DFT results

We ran DFT-LDA on HfTa2S2Se4 (space group P3m1) (+4.5% biaxial strain in the (0001) plane, other dimensions held) and found that its density of states within about 0.2 eV of the Fermi energy is 0.746 states/eV per atom.